{"formula": "monoclinic Ge1 In1 La4", "sg": "P21/m", "case": "neutral lanthanum self-interstitial (La_i), 24-atom cell", "xc": "r²SCAN", "maximum host-atom displacement [Å]": 1.011}
{"formula": "monoclinic Pb7 S2 Se2 Te3", "sg": "C2/m", "case": "neutral lithium at an interstitial site (Li_i), 42-atom cell", "xc": "r²SCAN", "maximum host-atom displacement [Å]": 0.315}